Q: What does r²SCAN molecular dynamics give for the recoil ejection of HfF2 from the surface of (-111) surface of monoclinic HfO2, hydroxylated with 2.3 terminal and 2.3 bridging OH groups per nm², after exchange of OH for F at 3.1 per nm² (17.37 eV recoil along the outward surface normal applied to HfF2 as a unit, bridging ligands included, 5 Hf-O and 1 F-Hf surface bonds, Hf 1.85 Å beneath the topmost atom, 1.31 nm² supercell, T = 0 K, single MD trajectory, fragment taken as the kicked atoms with any ligands carried along, less any that detached) (remark: may be off, as the trajectory didn't conserve energy well)?
A: The sum of the atomic-sphere magnetic moments of the departing fragment at 13.3 fs is 0.00 μ_B, the sum of the atomic-sphere magnetic moments of the departing fragment at 28.3 fs is 0.00 μ_B, the sum of the atomic-sphere magnetic moments of the departing fragment at 43.3 fs is 0.00 μ_B, the sum of the atomic-sphere magnetic moments of the departing fragment at 61.3 fs is 0.00 μ_B, the sum of the atomic-sphere magnetic moments of the departing fragment at 85.3 fs is 0.00 μ_B and the sum of the atomic-sphere magnetic moments of the departing fragment at 116.8 fs is 0.00 μ_B.